Computed values

crystal  space group  theory  formation energy from the elements [eV atom⁻¹]
tantalum niobium tungsten sulfide (TaNbW2S8)  Pmm2  r2SCAN+rVV10  -1.1
C4H5IN4O2  P-1  r2SCAN+rVV10  0.0
Tl2U3S8  C2/m  r2SCAN+rVV10  -1.3
Ba-Mg-Zn-Ga compound BaMgZnGa2  I-4m2  r²SCAN  -0.4
lithium barium copper oxide (LiBa2Cu3O6)  Fmmm  r²SCAN  -1.7
C20H16Cl6N4O4  P-1  r2SCAN+rVV10  -0.2
Fe-Ir compound Fe3Ir  I4/mmm  r²SCAN  0.0
Pt2ZrIn  Fm-3m  r²SCAN  -0.9
AuGe2SiP4  Fmm2  r²SCAN  0.0
Ti-Rh-Sn compound Ti2Rh9Sn  P4/mmm  r²SCAN  -0.5
thallium gold bromide (TlAuBr2)  C2/m  r2SCAN+rVV10  -0.5
Gd2H2I3Cl  P3m1  r2SCAN+rVV10  -1.6